Q: What does r2SCAN+U give for Rb4Mn3F11 [Cmmm]?
A: The theoretical density is 3.99 g/cc and the energy relative to competing phases is 19 meV atom⁻¹.

Task: estimate the r2SCAN meta-GGA result for monoclinic CoGeAs [P21/c].
Answer: theoretical density 7.60 g/cc, crystal binding energy relative to isolated atoms 3.94 eV/atom and D(E_F) 0.316 per eV per atom

Q: What does r2SCAN meta-GGA give for Cu3CoGe4O12 [Im-3]?
A: The theoretical density is 6.56 g/cc, the energy relative to competing phases is 154 meV atom⁻¹ and the crystal binding energy relative to isolated atoms is 4.61 eV/atom.

Q: What does r2SCAN+U give for Cs4Mn3V4O15 [C2/m]?
A: The theoretical density is 3.86 g/cc and the energy relative to competing phases is 36 meV atom⁻¹.

Q: What does r2SCAN meta-GGA give for monoclinic Li3Cu3V2O8 [Pm]?
A: The theoretical density is 4.18 g/cc, the energy relative to competing phases is 24 meV atom⁻¹ and the crystal binding energy relative to isolated atoms is 4.98 eV/atom.

Task: estimate the DFT (PBE) result for orthorhombic Pr3Cr4Si6C2 [Cmmm].
Answer: theoretical density 5.82 g/cc, energy relative to competing phases 17 meV atom⁻¹ and D(E_F) 0.59 per eV per atom

In experiments on Li4SnS4 (orthorhombic, Pnma), the density is 2.552 g/cm³ (X-ray density).
Q: What does DFT (PBEsol) give for orthorhombic Li4SnS4 [Fmm2]?
A: The theoretical density is 2.60 g/cc.

In the lab, K3MnO4 (phase not stated) shows a density of 2.78 g/cm³.
Task: estimate the DFT (PBE) result for orthorhombic K3MnO4 [Pmn21].
Answer: theoretical density 2.38 g/cc, energy relative to competing phases -13 meV atom⁻¹ and crystal binding energy relative to isolated atoms 4.08 eV/atom

Task: estimate the r2SCAN meta-GGA result for orthorhombic UBe [Cmcm].
Answer: theoretical density 13.39 g/cc, crystal binding energy relative to isolated atoms 4.46 eV/atom and D(E_F) 1.064 per eV per atom

Task: estimate the r2SCAN meta-GGA result for Ti2VC2 [C2/m].
Answer: theoretical density 4.96 g/cc, energy relative to competing phases 26 meV atom⁻¹, crystal binding energy relative to isolated atoms 6.66 eV/atom and D(E_F) 0.36 per eV per atom

Task: estimate the r2SCAN meta-GGA result for cubic Cs2RbCoF6 [Fm-3m].
Answer: theoretical density 4.72 g/cc, energy relative to competing phases -29 meV atom⁻¹ and crystal binding energy relative to isolated atoms 3.98 eV/atom

Task: estimate the r2SCAN meta-GGA result for monoclinic Gd4N2S3 [C2/m].
Answer: theoretical density 6.34 g/cc, energy relative to competing phases -30 meV atom⁻¹ and crystal binding energy relative to isolated atoms 6.00 eV/atom

Q: What does r2SCAN meta-GGA give for FeCr3S6 [P21/m]?
A: The theoretical density is 3.63 g/cc, the energy relative to competing phases is 49 meV atom⁻¹ and the crystal binding energy relative to isolated atoms is 4.16 eV/atom.

Task: estimate the r2SCAN+rVV10 result for CsSnI3 [C2/m].
Answer: theoretical density 4.55 g/cc, energy relative to competing phases 43 meV atom⁻¹ and crystal binding energy relative to isolated atoms 2.75 eV/atom

Q: What does r2SCAN+U give for monoclinic Ca2CoTeO6 [P21/c]?
A: The theoretical density is 5.11 g/cc and the energy relative to competing phases is -18 meV atom⁻¹.

Task: estimate the r2SCAN meta-GGA result for tetragonal Si2O3F2 [I-42d].
Answer: theoretical density 1.32 g/cc, energy relative to competing phases 26 meV atom⁻¹ and crystal binding energy relative to isolated atoms 5.93 eV/atom

Experimentally, Sc4Mn4Si7 (I4/mmm) has a density of 4.44 g/cm³ (Zr4Co4Ge7 type, X-ray density, X-ray diffraction).
Task: estimate the r2SCAN meta-GGA result for tetragonal Sc4Mn4Si7 [I4/mmm].
Answer: theoretical density 4.42 g/cc and D(E_F) 0.49 per eV per atom

When BaGe2 (orthorhombic BaSi2 type, Pnma) is measured, the density is 5.14 g/cm³.
Task: estimate the r2SCAN meta-GGA result for monoclinic BaGe2 [C2].
Answer: theoretical density 5.05 g/cc, energy relative to competing phases 114 meV atom⁻¹ and crystal binding energy relative to isolated atoms 3.78 eV/atom

Q: What does r2SCAN+rVV10 give for rhombohedral Hf3Zr3Te6S4 [R-3m] (treated as non-magnetic)?
A: The theoretical density is 6.92 g/cc, the crystal binding energy relative to isolated atoms is 5.38 eV/atom and the D(E_F) is 0.35 per eV per atom.

Task: estimate the r2SCAN meta-GGA result for tetragonal Zn2SnGeN4 [I-42m].
Answer: theoretical density 6.38 g/cc, energy relative to competing phases 25 meV atom⁻¹ and crystal binding energy relative to isolated atoms 3.84 eV/atom

Task: estimate the DFT (PBE) result for orthorhombic RbFeBr3 [Amm2].
Answer: theoretical density 4.08 g/cc, energy relative to competing phases 26 meV atom⁻¹ and crystal binding energy relative to isolated atoms 2.96 eV/atom

Task: estimate the DFT (PBE) result for monoclinic Cs3YH6 [P21/c].
Answer: theoretical density 3.16 g/cc, energy relative to competing phases 79 meV atom⁻¹ and crystal binding energy relative to isolated atoms 2.26 eV/atom

Q: What does r2SCAN meta-GGA give for tetragonal Ba2MnTaO6 [I4/mmm]?
A: The theoretical density is 7.49 g/cc, the energy relative to competing phases is 3 meV atom⁻¹ and the crystal binding energy relative to isolated atoms is 6.26 eV/atom.

Q: What does r2SCAN+rVV10 give for Cs3MnS4 [P-6]?
A: The theoretical density is 3.49 g/cc, the energy relative to competing phases is 78 meV atom⁻¹ and the crystal binding energy relative to isolated atoms is 3.39 eV/atom.